Computed values

When C2H4N2O4 [P-1, triclinic] is calculated with r2SCAN+rVV10, the formation enthalpy is -0.5 eV atom⁻¹. When ThCr2Si2-type Co2PrSi2 is calculated with DFT (r2SCAN), the formation enthalpy is -0.7 eV atom⁻¹. We ran r2SCAN+rVV10 on C8H18Cd2Cl4N2O6 [P21/c] and found that its formation enthalpy is -0.7 eV atom⁻¹. We ran DFT (r2SCAN) on Ga4RhNi3Ca2 [P-4m2, tetragonal] and found that its formation enthalpy is -0.5 eV atom⁻¹. When CaMnSe2 [R-3m] is calculated with DFT (r2SCAN), the formation enthalpy is -1.6 eV atom⁻¹. We ran DFT (r2SCAN) on Y5CN4 [R-3m, rhombohedral] and found that its formation enthalpy is -1.6 eV atom⁻¹. When CuAcCl4 [I41/a, tetragonal] is calculated with r2SCAN+rVV10, the formation enthalpy is -2.1 eV atom⁻¹. When Bi2Ba5OSe [P4/mmm, tetragonal] is calculated with r2SCAN+rVV10, the formation enthalpy is -1.8 eV atom⁻¹. When Zr4Hf2Sc [R-3m, rhombohedral] is calculated with DFT (r2SCAN), the formation enthalpy is 0.0 eV atom⁻¹. We ran r2SCAN+rVV10 on SiN2H6F4 [P21/c, monoclinic] and found that its formation enthalpy is -1.7 eV atom⁻¹. We ran DFT (r2SCAN) on Ga8Rh2Eu [Pbam, orthorhombic] and found that its formation enthalpy is -0.6 eV atom⁻¹. When PdAsF6Cl [P1, triclinic] is calculated with r2SCAN+rVV10, the formation enthalpy is -1.8 eV atom⁻¹. We ran DFT (r2SCAN) on AlRuNb6 [Pm-3, cubic] and found that its formation enthalpy is -0.3 eV atom⁻¹. We ran DFT (r2SCAN) on InYBa [P4/nmm, tetragonal] and found that its formation enthalpy is -0.5 eV atom⁻¹. We ran r2SCAN+U on NiZrTeO6 [P-31c] and found that its formation enthalpy is -2.0 eV atom⁻¹. We ran DFT (r2SCAN) on RuCaF5 [C2/c, monoclinic] and found that its formation enthalpy is -2.9 eV atom⁻¹. When BaYZn2Ge2 [P-3m1] is calculated with DFT (r2SCAN), the formation enthalpy is -0.7 eV atom⁻¹. When Ni5Nd2B4 [C2/m, monoclinic] is calculated with DFT (r2SCAN), the formation enthalpy is -0.5 eV atom⁻¹. We ran DFT (r2SCAN) on BiRh4La2Sb3 [P-4m2, tetragonal] and found that its formation enthalpy is -0.9 eV atom⁻¹. When KCoSe2O8 [C2/m, monoclinic] is calculated with r2SCAN+U, the formation enthalpy is -1.1 eV atom⁻¹. When CH5O3P [P21/c, monoclinic] is calculated with r2SCAN+rVV10, the formation enthalpy is -1.1 eV atom⁻¹. When YbSr3I8 [Cm, monoclinic] is calculated with r2SCAN+rVV10, the formation enthalpy is -1.9 eV atom⁻¹. When AlFe8 [I4/mmm, tetragonal] is calculated with DFT (r2SCAN), the formation enthalpy is -0.1 eV atom⁻¹. We ran DFT (r2SCAN) on Hf2TiPd4Sb4 [Pm] and found that its formation enthalpy is -0.6 eV atom⁻¹.